Simulation summary

DFT-PBEsol run on tetragonal ordered Hf0.25Ti0.75N (P4/mmm) finished: 300 K lattice-scattering resistivity in the basal plane = 19.73 micro-ohm cm, phonon resistivity ρ_ph parallel to c at T = 300 K = 23.85 micro-ohm cm, electron-phonon interaction constant lambda = 0.821, mean free path of electrons at 300 K = 3.427 nm